ScV2O6 [Cm, monoclinic]; harmonic phonons (r2SCAN+U, with PBEsol+U's Born charges); softest zone-centre optic mode frequency (r²SCAN+U, negative when imaginary): 56 cm⁻¹; ω_max(Γ) (r2SCAN+U, no LO-TO splitting): 896 cm⁻¹; minimum phonon frequency over cell-doubling q-points calculated with r2SCAN+U (negative values indicate imaginary modes): 39 cm⁻¹; wavenumber of the largest imaginary mode at the r²SCAN+U level (written as negative, 0 if absent): 0 cm⁻¹; phonon ω_max (r2SCAN+U): 952 cm⁻¹; average vibrational frequency from r2SCAN with a Hubbard U correction: 395 cm⁻¹